Computed values

amorphous SiO2 with 4.1 OH per nm², GeCl4 adsorbed, 1.45 nm² cell by transition-state theory on rev-vdW-DF2//r2SCAN+rVV10 (remark: not checked against measurements; one patch of a glass that a learned potential made; the reference surface relaxed to a lower form; the slab has a lower form) => Ea(molecular desorption, 250 °C) in the Arrhenius rate law 0.45 eV, log10 of the rate constant for non-dissociative desorption in s⁻¹ at 150 °C 10.6, log10 of the rate constant for non-dissociative desorption in s⁻¹ at 250 °C 11.6, log10 of the rate constant for non-dissociative desorption in s⁻¹ at 350 °C 12.3, log10 of the rate constant for non-dissociative desorption in s⁻¹ at 450 °C 12.8